compound & symmetry & functional & result \\
\hline
CaNi$_{2}$SiAs & I4mm & r2SCAN & CIELAB lightness 67; CIE 1976 a* coordinate 1; color parameter b* -5; CIELAB chroma C* 6 \\
Rb$_{2}$PtAs$_{2}$S$_{6}$ & P-3 & HSE06 & computed minimum direct energy gap 2.16 eV; computed band gap with SOC 1.67 eV; computed direct band gap with SOC 2.20 eV \\
TaP$_{3}$ & Imm2 & r2SCAN & compression modulus 141 GPa \\
Au$_{3}$SnSb$_{2}$ & I4/mmm & r2SCAN & formation energy -0.1 eV atom⁻¹ \\